Simulation summary

GaLaRh (11-20) surface in P6_3/mmc, hexagonal, 4.4 Å thick film
functional: SOGGA
calculated bandgap: 0.00 eV

Co3PdNi2 in P4/mmm, (110) surface, 3.5 Å film
functional: HSE06
remark: doubtful: it includes the strain energy of another functional's geometry
surface formation energy: 1.49 J m⁻²

Nb3Ta5 (110) surface in P4/mmm, tetragonal, 4.6 Å thick film
functional: PBEsol
surface formation energy: 2.50 J m⁻²

HfP3Rh6Si in P-6, hexagonal, V_{P}[0] center, 33-site supercell
functional: HSE06
DOS near EF (about ±0.4 eV): 0.359 states/eV per atom

Fe3Sb2Ti2 (11-20) surface in R3m, rhombohedral, 10.4 Å thick film
functional: r2SCAN
electron affinity: 4.04 eV

In2Ga2P3As in Cm, (010) surface, 10.1 Å film
functional: HSE06
surface formation energy: 0.58 J m⁻²

Fe5Ga7Sc in Cm, monoclinic, V_{Fe}[0] center (next to 4 Fe and 6 Ga), supercell size: 26 atoms, reference: pure elements
functional: r2SCAN
formation energy: 1.70 eV

MgO6W2 in Pmn2_1, orthorhombic, N_{O} center (site 1 of 4), 1 out of 24
functional: r2SCAN
substitution energy E_sub: 2.36 eV